Within r2SCAN meta-GGA, one impact of a neutral 25 eV Ar atom on hydrogen-terminated silicon (110) surface with one H on each topmost atom (normal incidence aimed 1.30 Å from H and 1.31 Å from Si, the first 1.2 Å above the top and the second at the top, slab at 0 K) (remark: not checked against measurements; one trajectory, not a mean) is found to have a reaction energy for initial slab + free projectile → relaxed slab + outgoing species at rest of 4.03 eV.
Within transition-state theory on HSE06-D3(BJ)//r2SCAN+rVV10, the etch step (*N)2(*NH)SiCl + HF(g) + HF(g) → (*N)2SiClF + *NH2 + HF(g) (HF breaking the Si-N back bond (to *NH), with a second HF as the proton's relay) on β-Si3N4(0001) with Cl and NH coverages of 6.0 and 6.0 nm⁻² (cell area 1.50 nm²) (remark: r2SCAN+rVV10 missed its lab check on barriers; a higher saddle may lie on the way; the path runs on past a lower adduct; the products lie above the transition state; this method's largest rise lies between other states) is found to have a log10 of the rate constant in s⁻¹ for passage from the adsorbed state through the TS at 25 °C of -18.2, a log10 of the rate constant in s⁻¹ for passage from the adsorbed state through the TS at 250 °C of -5.4 and a log10 of the rate constant in s⁻¹ for passage from the adsorbed state through the TS at 600 °C of 1.4.
CH3CH2OH adsorbed on Ru(0001) precovered with 2.0 CH2CHCHCH2 per nm² (1.02 nm² cell) was studied in RPBE//rev-vdW-DF2 (remark: the same calculation in rev-vdW-DF2 missed its lab check on clean surfaces), where its surface binding energy of the adsorbate, E_b (negative if bound) equals 0.23 eV.
Within HSE06 ΔSCF on r2SCAN+rVV10 geometries, an O atom (in C3H9O4Si; bonded to O and C; accepting an H bond from O) of the adsorbed product of the step O-SiMe2(OMe)* + O3 → O-SiMe(OMe)(OOOMe)* (earlier: SiMe2(OMe)2 binds at O-H and loses OMe as MeOH) on OH-terminated α-cristobalite SiO2(101) bearing 4.9 single Si–OH groups per square nanometer (coverage = 0.61/nm2) (remark: not checked against measurements; the product may have lower forms) is found to have a chemical shift ΔE_b of the oxygen 1s binding energy relative to oxygen bonded to oxygen in O3 vapour of -1.74 eV.
An O atom (bonded to 4 Zn; 3.49 Å from the defect) at an O vacancy (charge +2; the missing O was bonded to 1 In and 2 Zn; nearest metals Zn at 2.0 Å, In at 2.1 Å, Zn at 2.4 Å, Zn at 3.4 Å and Zn at 3.4 Å) in amorphous In-Zn oxide (In:Zn = 1:1) was studied in LAK on r2SCAN geometries (remark: such values missed their lab check; a learned potential made the glass; includes a lasting rearrangement of the glass), where its ¹⁷O quadrupolar coupling constant C_Q equals -1.64 MHz.
the reactant complex of the gas-phase protolysis Sc(Me-amd)3 + N2H4 → Sc(Me-amd)2(NH2NH) + HMe-amd (singlet; HMe-amd: N,N'-dimethylacetamidine, Me-amd: N,N'-dimethylacetamidinate) was studied in ωB97X-D3(BJ), where its scissile Sc–N bond distance equals 2.23 Å, its Sc–N Mayer BO (bond cleaved in the reaction) equals 0.89, its scissile H–N bond distance equals 1.02 Å, its H–N Mayer BO (bond cleaved in the reaction) equals 0.98, its Sc-N bond distance (bond that forms during the reaction) equals 2.35 Å and its MBO of the Sc–N bond that forms in the reaction equals 0.48.
Within HSE06 + one-dimensional multiphonon theory, Sn on Al's site in α-Al2O3 (R-3c) (net spin 1 μB at charge 0 and 0 μB at charge -1) (remark: one charge is never the lowest (negative U); such values missed their lab check badly, and real capture can be far faster) is found to have a direct MPE electron capture cross section at room temperature (initial charge 0) of 4.5e-15 cm², a direct MPE electron capture cross section at 150 K (initial charge 0) of 4.1e-15 cm², a direct MPE electron capture cross section at 450 K (initial charge 0) of 5.8e-15 cm², a direct multiphonon electron capture coefficient at room temperature for the defect in charge state 0 of 8.6e-08 cm³/s and an activation energy of the electron capture cross-section near 300 K, charge state 0 of 0.01 eV.
Within HSE06 on r2SCAN geometries, an In atom (bonded to 4 O and 1 H; to 5 O without the defect; 1.82 Å from the defect) at an O vacancy with one H 4.3 Å away (charge -1; as H on metal; the missing O was bonded to 2 In and 1 Ga; the metals nearest to the vacant site are In at 1.8 Å, In at 2.0 Å, In at 2.2 Å, In at 2.3 Å and In at 3.8 Å) in amorphous In-Ga-O with In:Ga = 2:1 (remark: such values missed their lab check, which had only other elements; a learned potential made the glass; it may ionize in a larger cell; metals trap two of the electrons, and in HSE06 such forms are almost never as stable as charge +1) is found to have a ¹¹⁵In NQCC (C_Q) of -147 MHz.
Within r2SCAN+rVV10//rev-vdW-DF2, SiBr2I2 surface species on a Mo5Si3(110) slab with silicon termination (remark: the same calculation in rev-vdW-DF2 missed its lab check on binding energies) is found to have a Gibbs free energy change on adsorption (harmonic) at 200 °C and 10 Pa of -1.01 eV, a Gibbs free energy change on adsorption (harmonic) at 300 °C and 10 Pa of -0.73 eV and a Gibbs free energy change on adsorption (harmonic) at 400 °C and 10 Pa of -0.46 eV.
Within HSE06 ΔSCF on r2SCAN+rVV10 geometries, an N atom (bonded to 2 C and Ti, and to Zr of the surface; one of 2 alike) of intact adsorbed Ti(NMe2)4 on bare, unpassivated (-111) surface of the monoclinic polymorph of ZrO2 (coverage = 0.75/nm2) (remark: its lab check passed, but had no case like this) is found to have a N 1s core-level binding energy (CLBE, from the surface's pre-adsorption vacuum level, aligned to one measured peak) of 402.73 eV.
Within harmonic transition-state theory on r2SCAN+rVV10//rev-vdW-DF2, IrF6* → IrF5* + F* on Ir(111) precovered with 21.3 B/nm² (supercell area of 1.03 nm²) (remark: the same calculation in rev-vdW-DF2 missed its lab check on clean surfaces' barriers; the surface itself rearranges; the search may have missed a lower arrangement of the layer; may be too fast, as any rise to the separated fragments isn't counted) is found to have a log10 of the reactive sticking coefficient at 300 °C of 0.0.
the product complex for the gas-phase ligand-exchange reaction NiCl2 + Al(C2H5)3 → Ni(C2H5)Cl + Al(C2H5)2Cl (multiplicity = 3) was studied in ωB97X-D3(BJ), where its scissile Ni–Cl bond distance equals 2.29 Å, its Ni–Cl Mayer BO (bond cleaved in the reaction) equals 0.56, its scissile Al–C bond distance equals 4.27 Å, its Al–C Mayer BO (bond cleaved in the reaction) equals 0.00, its Ni-C bond distance (bond that forms during the reaction) equals 1.95 Å and its MBO of the Ni–C bond that forms in the reaction equals 1.00.
Iridium replacing antimony (IrSb) in rhombohedral Sb2Te3 (#166) was studied in r2SCAN+rVV10, where its net atomic charge of Ir from Bader analysis, defect charge state 0 equals -0.23 e.
A PKA on the O sublattice of HfO2 (monoclinic P2_1/c baddeleyite structure with a < b < c and β = 99°, CN = 4 (Hf), 192-atom cell, 0 K, knock-on about 3° from the direction straight away from one bonded neighbour, 43° off aiming at a bonded neighbour, 129° to [001], line of flight 0.9 Å from the O atom 3.7 Å in front, one MD trajectory after a 35.7 eV recoil) was studied in r2SCAN molecular dynamics, where its PKA displacement at t = 312.52 fs equals 4.95 Å, its PKA displacement at t = 469.54 fs equals 4.46 Å, its PKA displacement at t = 702.04 fs equals 4.52 Å and its PKA displacement at t = 1054.53 fs equals 4.51 Å.
gaseous SbEtCl2 (name: dichloro(ethyl)antimony) was studied in binary-encounter-Bethe (BEB) theory on G0W0 levels//ωB97X-D3(BJ) (remark: not checked against measurements), where its total electron ionization cross section at 10 eV equals 0.0688 Å², its total electron ionization cross section at 12 eV equals 0.608 Å², its total electron ionization cross section at 15 eV equals 2.94 Å², its total electron ionization cross section at 20 eV equals 7.26 Å², its total electron ionization cross section at 30 eV equals 12.9 Å² and its total electron ionization cross section at 50 eV equals 17.0 Å².
Pd/Cu(100), single adatom at a close-packed step was studied in transition-state theory on RPBE with r2SCAN+rVV10's prefactor (remark: the same calculation in r2SCAN+rVV10 missed its lab check on barriers; the prefactor is assumed, and may be tenfold off), where its step-edge exchange rate per path for adatom descent at 25 °C equals 150 s⁻¹, its step-edge exchange rate per path for adatom descent at 100 °C equals 18000 s⁻¹, its step-edge exchange rate per path for adatom descent at 250 °C equals 4e+06 s⁻¹ and its step-edge exchange rate per path for adatom descent at 400 °C equals 8.2e+07 s⁻¹.
Within HSE06 on r2SCAN geometries, an O atom (bonded to 1 Ga and 3 Zn; 3.36 Å from the defect) at interstitial H (charge +1; as a hydroxyl; nearest metals Zn at 2.5 Å, Ga at 2.5 Å, Zn at 2.5 Å, Zn at 2.6 Å and Zn at 2.7 Å) in amorphous Ga-Zn-O with Ga:Zn = 1:5 (remark: such values missed their lab check; a learned potential made the glass) is found to have a ¹⁷O quadrupolar coupling constant C_Q of 1.49 MHz.
bismuth at the coincidence-lattice interface between the (110) face of Mo and the (001) face of TiN (1 solute per 0.84 nm², 12:10 surface unit cell match, twist angle 26.2°, TiN strain -1.9% and -4.1%) was studied in r2SCAN meta-GGA (remark: not checked against measurements; an idealized interface, with no sites tried inside the TiN), where its minimum segregation energy over all sites, relative to a substitutional site in bulk Mo (negative if bound) equals -1.21 eV.
A Zn atom (bonded to 4 O; 2.61 Å from the defect) at interstitial H (charge -1; as a hydroxyl; nearest metals Zn at 2.3 Å, Zn at 2.5 Å, Zn at 2.6 Å, Zn at 2.6 Å and Ga at 2.8 Å) in amorphous Ga-Zn-O with Ga:Zn = 1:1 was studied in HSE06 on r2SCAN geometries (remark: such values missed their lab check; a learned potential made the glass; metals trap two of the electrons; the sign means little, as η is near 1), where its ⁶⁷Zn NMR quadrupolar coupling parameter C_Q equals 27.0 MHz.
Manganese replacing boron (MnB) in c-BN (spin state with total moment 3 μB for defect charge +1 and 4 μB for defect charge 0, metastable form of the defect at charge +1) was studied in DD-r2SCAN (remark: the carrier changes its orbital on the way; such barriers missed their lab check, and real ones can be far lower), where its hole capture barrier from Marcus theory (initial charge state 0) equals 0.67 eV.
Within r2SCAN+rVV10, the band of the bend of H bonded to two Ge (mixed with the bend of GeH bonded to two Ge; the lower in wavenumber of 2 such; one mode per cell) at the reacting site after the step H* + H* → H2(g) (with both atoms from the first of two neighbouring top atoms that aren't dimerised (GeH-H and GeH-H); each site atom also has an outer H) on H/Ge(001)-(2×1) (2.6 nm² surface cell) (remark: not checked against measurements; the product may have lower forms) is found to have an infrared intensity I_⊥ (per cell, field perpendicular to the surface plane) of 0.0 km/mol.
The band of the twist of CH2 bonded to C and N (mixed with the rock of CH3 bonded to C; the lower in wavenumber of 2 such; one mode per cell) at the reacting site before the step O-H* + O-SiH2(NEt2)* → (O)2SiH2* + HNEt2 (earlier: SiH2(NEt2)2 binds at O-H and loses NEt2 as HNEt2) on InGaZnO4 (amorphous, surface OH: 6.9 nm⁻²) (1.2 nm² surface cell) was studied in GGA-PBEsol (remark: not checked against measurements; one small patch, and a learned potential made the glass), where its infrared intensity I_⊥ (per cell, field perpendicular to the surface plane) equals 3.5 km/mol.
Within HSE06 hybrid DFT, Sc on Ga's site next to interstitial F in wurtzite GaN (P63mc) (net spin 0 μB at charge +1 and 1 μB at charge 0) (remark: the same atoms are lower as another defect; one charge is never the lowest (negative U); one vibration describes it poorly; such values missed their lab check) is found to have an effective phonon energy ħΩ in charge state +1, along the +1/0 configuration coordinate of 27 meV and an effective phonon energy ħΩ in charge state 0, along the +1/0 configuration coordinate of 34 meV.
polar orthorhombic (Pca21) Hf0.75Zr0.25O2 with Ge on 3.12% of the cation sites (stress-free, one quasi-random Hf23Zr8GeO64 cell, single domain, axis 1 the long one and 3 along the polarization as counted from fluorite) was studied in DFT-LDA (remark: not checked against measurements), where its piezoelectric coefficient d33 equals -2.7 pm/V, its piezoelectric coefficient d31 equals -2.2 pm/V, its piezoelectric coefficient d32 equals -2.0 pm/V, its piezoelectric coefficient d15 equals -2.5 pm/V, its piezoelectric coefficient d24 equals 8.4 pm/V and its film piezoelectric modulus d33,f under substrate clamping, along c equals -4.07 pm/V.
Within harmonic transition-state theory on r2SCAN+rVV10//rev-vdW-DF2, the reaction Rh(hfac)(CO)2* → Rh(hfac)(CO)* + CO* on Rh(111) precovered with 11.4 Al per nm² (1.57 nm² cell, hfac: hexafluoroacetylacetonate) (remark: the same calculation in rev-vdW-DF2 missed its lab check on clean surfaces' barriers; the layer has a lower arrangement that the search missed; the surface itself rearranges; the search may have missed a lower arrangement of the layer; the slab's lower magnetic state isn't used; may be too fast, as any rise to the separated fragments isn't counted) is found to have a log10 of the reactive sticking coefficient at 300 °C of 0.0.
gaseous Te(NH2)2 (name: diamidotellurium) was studied in binary-encounter-Bethe (BEB) theory on G0W0 levels//ωB97X-D3(BJ) (remark: not checked against measurements), where its total electron ionization cross section at 10 eV equals 0.672 Å², its total electron ionization cross section at 12 eV equals 1.65 Å², its total electron ionization cross section at 15 eV equals 3.29 Å², its total electron ionization cross section at 20 eV equals 5.71 Å², its total electron ionization cross section at 30 eV equals 8.86 Å² and its total electron ionization cross section at 50 eV equals 11.0 Å².
Within r2SCAN meta-GGA, BaF2 (Fm-3m) (fluorite-type structure, in shear on (111) along [11-2], other stresses relaxed) is found to have a strain energy at 1.4% shear strain of 0.3 meV/atom, a strain energy at 3.5% shear strain of 1.9 meV/atom, a strain energy at 7% shear strain of 7.7 meV/atom, a strain energy at 10.5% shear strain of 17.3 meV/atom, a strain energy at 14% shear strain of 30.8 meV/atom and a strain energy at 17.5% shear strain of 48.3 meV/atom.
An Al atom (bonded to 3 O at 1.86 to 1.89 Å and 1 Zr at 3.15 Å; 1.7 Å from the defect's centre; 1.6 Å into the amorphous Al2O3 from the interface) at an O vacancy (charge 0; 0.1 Å into the amorphous Al2O3 from the interface) in a stack of amorphous ZrO2 on amorphous Al2O3 was studied in r2SCAN ΔSCF on HSE06 geometries (remark: atoms' shifts narrowly missed their lab check; one small model of the interface; the frozen core made Al's shifts 12% off in test molecules), where its change in the same atom's Al 2p binding energy on introducing the defect equals -1.29 eV.
Fluorine replacing oxygen neighboring hydrogen in an interstitial position (F_O–H_i) in wurtzite BeO (charge 0, Cs symmetry, atom: the defect's H, with 2 Be as neighbours) was studied in r2SCAN meta-GGA, where its largest wavenumber from the one-atom partial Hessian (rest of the lattice frozen) equals 2401 cm^-1, its Einstein wavenumber along the intermediate principal axis (all other atoms fixed) equals 1335 cm^-1 and its single-atom vibrational frequency in the softest direction with all other atoms frozen equals 1203 cm^-1.
NiAl (CsCl prototype), Σ5 (210)[001] symmetric tilt GB, Ti on Al site (solute coverage of one atom per 0.73 nm²) was studied in GGA-PBEsol (remark: not checked against measurements), where its solute-induced change in the work of separation per solute atom in the Rice-Wang model, lowest-energy site on either fracture surface (negative = embrittling) equals 0.43 eV.
Within r2SCAN meta-GGA, an O atom (bonded to 3 In and 1 Zn; 3.58 Å from the defect) at an O vacancy (charge 0; the missing O was bonded to 1 In, 2 Ga and 1 Zn; nearest metals Ga at 1.8 Å, In at 1.8 Å, Zn at 2.5 Å, Ga at 2.5 Å and Ga at 3.5 Å) in amorphous mixed oxide of indium, gallium and zinc in the atomic proportions 3:2:1 (remark: not checked against measurements; a learned potential made the glass; with the core hole its sign may differ) is found to have an initial-state O 1s core-level binding energy shift relative to the O average in the defect-free film of 0.28 eV and an initial-state ΔBE(O 1s) vs. the same atom without the defect of 0.03 eV.
Within r2SCAN ΔSCF, tellurium replacing phosphorus neighboring a vacancy on the phosphorus sublattice (TeP–VP) in zinc-blende GaP (charge +2, atom: Te with 4 Ga at 2.63 to 2.82 Å, part of the defect) (remark: such values missed their lab check, which had only other elements; one k-point can split like atoms by about 0.3 eV) is found to have a ΔE_B(Te 3d) relative to Te_P (q = +1) of 0.12 eV, an initial-state Te 3d binding-energy shift with respect to the Te_P defect with charge +1 of 0.21 eV and a Te 3d XPS shift due to final-state effects (referenced to tellurium substituting for phosphorus in the +1 charge state) of -0.09 eV.